DFT-PBE gives Ga4Te3S (space group No. 65) a volume per atom of 27.3 Å³/atom.